[r2SCAN-D4//ωB97X-D3(BJ)] gas-phase reaction Zr(N(CH3)2)4 + Si(NH2)4 → Zr(NHSi(NH2)3)(N(CH3)2)3 + HN(CH3)2, second reactant: a molecular model of an amino group; surface modeled: silicon nitride (remark: not checked against measurements; the new group bends back onto the metal, which a surface may not allow): reaction enthalpy at 298 K = -34.0 kJ/mol
[HSE06 on r2SCAN+rVV10 geometries] freestanding HfO2 membrane with (001) faces and 3 cation layers, derived from the polar oIII polymorph (Pca2_1), polarization along the c axis, (1×2) surface cell, 1 O²⁻ added to the positive side and 1 removed from the negative side per 52 Å² (remark: not checked against measurements; it may have no barrier to the lower form; only metastable; the k-mesh can miss a band edge): electron affinity (from the bulk band edge, polarization's positive face) = 3.29 eV, electron affinity (from the bulk band edge, polarization's negative face) = 2.45 eV